PET-OMat-S+D3(BJ) (machine-learned potential) run on indium gallium nitride InGaN2 (space group P3m1, no. 156), neutral interstitial H, under -1% of biaxial strain in the (0001) plane (on the ordered crystal's own axes), 36-atom cell, from the pure elements finished: E_f = 0.63 eV
SCAN run on tantalum tungsten nitride Ta3WN4 (space group P-6m2, no. 187), Bi substituting for W, 1 in 4 (remark: doubtful: it includes the strain energy of another functional's geometry) finished: substitution energy = 4.47 eV
PBE+D3(BJ) run on indium gallium selenide InGaSe2 (space group P-3m1, no. 164), ultrathin sheet, 4 layers finished: cleaving energy = 0.31 J/m2
PBE0@PBE run on Janus SnSSe (space group P3m1), sheet, 3 layers (remark: doubtful) finished: IP = 6.51 eV
PBEsol run on PtNi2 intermetallic (space group Immm, no. 71), (001) face, 15.5 Å film finished: net magnetic moment μ = 0.58 μ_B/atom
PBE+D3(BJ) run on Ge3Si3N8 (space group R3, no. 146), neutral Si self-interstitial, 28-atom cell, from the pure elements (remark: doubtful: it includes the strain energy of another functional's geometry) finished: E_f = 7.29 eV
HSE03 run on (100) Te2Se surface (space group C2, no. 5), 14.4 Å film finished: IP = 4.92 eV
revPBE run on (11-20) Cd2SSe surface (space group R-3m, no. 166), 7.9 Å film finished: electron affinity = 4.76 eV
PBEsol run on indium aluminum phosphide InAlP2 (space group P3m1, no. 156), (11-20) face, 14.0 Å film finished: IP = 5.34 eV
PBEsol run on Cu3Au-type Pt3Cd finished: near-Fermi-level density of states (DOS, window half-width ≈ 0.2 eV) = 0.981 states/eV per atom
PBEsol run on Ga2NAs (space group P-4m2, no. 115), neutral N vacancy, 32-atom cell finished: average nearest-neighbor outward relaxation at the defect site = -0.021 Å, maximum host-atom displacement Δr_max = 0.441 Å
PBEsol run on IrSn2 intermetallic (space group Fm-3m, no. 225), (111) face, 14.7 Å film finished: specific surface energy = 0.88 J/m2
SCAN run on hafnium zirconium titanium nitride Hf2ZrTiN4 (space group P2/m, no. 10), W substituting for Ti, 1 in 4 finished: near-Fermi-level density of states (DOS, window half-width ≈ 0.4 eV) = 0.346 states/eV per atom
PBE run on NiAs-type MoN (space group P63/mmc), (10-10) surface, 7.5 Å film finished: near-Fermi-level density of states (DOS, window half-width ≈ 0.4 eV) = 0.832 states/eV per atom
PBEsol run on Ti5VC6 (space group C2/m), (010) surface, 4.5 Å film finished: workfunction = 3.90 eV
PBEsol+U run on cesium gold copper oxide Cs2AuCuO2 (space group C2/m, no. 12), (010) face, 8.7 Å film (remark: doubtful: it includes the strain energy of another functional's geometry) finished: specific surface energy = 0.31 J/m2